Simulation summary

| crystal | space group | system | functional | remark | result |
|---|---|---|---|---|---|
| 2H-WSe2 | P63/mmc | P on Se's site next to interstitial H, 2H polytype, at the measured lattice, charge 0, atom: Se with 3 W at 2.52 to 2.53 Å, 4.5 Å from the defect | r2SCAN meta-GGA | - | ground-state partial charge on selenium from Bader analysis -0.55 e; defect-induced change in the Bader charge on selenium -0.01 e |
| Hf<sub>0.25</sub>Zr<sub>0.75</sub>O<sub>2</sub>:Y (Pca2₁, 12.5% cation-site substitution, 3.12% of O sites vacant for charge balance) | - | fully relaxed, single Zr<sub>21</sub>Hf<sub>7</sub>Y<sub>4</sub>O<sub>62</sub> SQS | r²SCAN+rVV10 | not checked against measurements; a more distorted form of the stress-free polar phase is lower | cell length a 5.254 Å; cell length b 5.106 Å; cell length c 5.127 Å |
| freestanding (100)-oriented antipolar Pbca Hf<sub>0.5</sub>Zr<sub>0.5</sub>O<sub>2</sub> thin film with a thickness of 6 cation layers | - | orientation referred to a 10.0 Å × 5.2 Å × 5.1 Å cell, cation planes alternately Hf and Zr, 1 surface O replaced 1:1 with NH per 27 Å² on each face | HSE06 on r²SCAN+rVV10 geometries | not checked against measurements | surface energy per unit area (mean of both faces, relative to the crystal and free NH3 and H2O at 0 K) 2.52 J/m²; excess energy over the bulk monoclinic (P21/c) polymorph and free NH<sub>3</sub> and H<sub>2</sub>O molecules at 0 K 749.4 meV per cation; relative energy of the parent bulk polymorph, referenced to bulk monoclinic P21/c 55.4 meV per cation; ΔE per O → NH substitution vs. the bare slab (NH<sub>3</sub> in, H<sub>2</sub>O out, negative if favorable) 1.113 eV |
| the gas-phase dissociative ionization e⁻ + Ge(NHMe)(NEtMe) → Ge(NHMe)⁺ + NEtMe + 2 e⁻ | - | - | r²SCAN-D4//ωB97X-D3(BJ) | not checked against measurements | thermochemical threshold E<sub>th</sub>(0 K) 9.60 eV |
| TiO<sub>2</sub> in the rutile structure with Sc on 2 of the Ti sites and 1 O site left vacant in 8 formula units | - | minimum-energy configuration among those tried, (110) film with in-plane lattice fixed to MoO<sub>2</sub>, SG Cm, ideal rutile axes a ≤ b, one domain, 0 K, constant strain | DFT (PBEsol) | the same calculation in r2SCAN+rVV10 missed its lab check; for one orientation of the dopants; undoped rutile TiO2 comes out much too soft | cross-plane relative permittivity ε<sub>r</sub> from the D–E chord between ±1 MV/cm 10.1; field-induced polarization perpendicular to the film at 1 MV/cm, for the stiffer field polarity 0.81 μC cm⁻²; capacitive energy density at 1 MV/cm (E ⊥ film plane, stiffer bias direction) 0.40 J/cm³ |
| C<sub>6</sub>H<sub>13</sub>NO<sub>4</sub> in aqueous solution | - | singlet, protonated at alcohol O ×2 and amine N; ligand, in any protonation state: bicinate | B3LYP-D4/C-PCM with no outer waters | - | highest vibrational wavenumber in the harmonic approximation 3802 cm⁻¹ |
| hydroxylated α-cristobalite SiO<sub>2</sub>(101) surface with a single-silanol density of 4.9 OH/nm² | - | etch step (*NH)3SiF + CH3F(g) → (*NH)2SiF2 + *NH(CH3) (CH3F breaking the Si-N back bond; NH in place of three of the site's O neighbours), 1.63 nm^2 surface supercell | RPBE//r²SCAN+rVV10 | not checked against measurements | reactant adsorption energy before reaction (negative means binding) -0.01 eV; energy of the product relative to the separated reactants 0.38 eV |
| amorphous Al<sub>2</sub>O<sub>3</sub> with 7.2 OH per 100 Å² of surface | - | reaction O-H* + Hf(NMe2)4 → O-Hf(NMe2)3* + HNMe2 (Hf(NMe2)4 = tetrakis(dimethylamido)hafnium) at a full inhibitor layer of butylphosphonic acid (bound by BuPO3H2 + OH* → PC4H10O3* + H2O; 5.4 per nm²), simulation cell cross-section 1.11 nm² | rev-vdW-DF2//r²SCAN+rVV10 | not checked against measurements; from a constrained structure, not a true saddle; one patch of a glass that a learned potential made; the reference layer relaxed to a lower form; the slab has a lower form | apparent activation energy relative to the separated reactants 14.29 eV; activation energy from the adsorbed state 14.88 eV |
| reaction H2* + Br* → HBr* + H* on Si-terminated C49-TiSi2(021) (axes a < c < b) | - | - | optB88-vdW//rev-vdW-DF2 | the same calculation in rev-vdW-DF2 missed its lab check | activation barrier with respect to the separately adsorbed reactants 1.44 eV |
| reaction RuCp2(g) + 10 (CH3)2NNH2(g) → Ru(s) + 10 CH3NCH2(g) + 10 HCN(g) + 15 H2(g) | - | - | rev-vdW-DF2 | this method missed its lab check, putting depositions too far uphill | reaction energy from total electronic energies 17.29 eV; reaction Gibbs energy at 200 °C with all gaseous species at partial pressures of 1 bar -4.15 eV; reaction Gibbs energy at 300 °C with all gaseous species at partial pressures of 1 bar -7.69 eV; reaction Gibbs energy at 400 °C with all gaseous species at partial pressures of 1 bar -11.27 eV |
| the reaction cyclo[CH(SiI3)CHCHCHCH]* → (Cp)* + SiI3* on Si-terminated CoSi2(111) | - | - | rev-vdW-DF2 | - | TS Si···C distance (bond cleavage) 2.50 Å; absolute value of the transition-state imaginary frequency, frozen slab 160 cm⁻¹; net QTAIM charge on the adsorbate in the transition state -0.77 e; E<sub>ZPE</sub>(TS) − E<sub>ZPE</sub>(IS) -0.05 eV |
| dissociation of adsorbed MoOI into adsorbed MoI and O on Mo(111) | - | - | rev-vdW-DF2 | - | TS Mo···O distance (bond cleavage) 3.62 Å; absolute value of the transition-state imaginary frequency, frozen slab 92 cm⁻¹; net QTAIM charge on the adsorbate in the transition state -1.31 e; E<sub>ZPE</sub>(TS) − E<sub>ZPE</sub>(IS) -0.01 eV |